At the DFT-HSE06 level, a Si dangling bond with three Si back-bonds in the near-interface region of Si(001) covered by HfO2 (0.6 Å into the Si from interface 1, the upper (001) face of Si against HfO2, total charge 0, reaction: Si• + NH3 → Si-NH2 + H) (remark: one path at one site in one model; the bonds that change differ from those named; the released atom ends up bonded, not free; not checked against measurements) shows an apparent activation energy relative to the separated neutral dangling bond and gas-phase NH3 of 1.69 eV.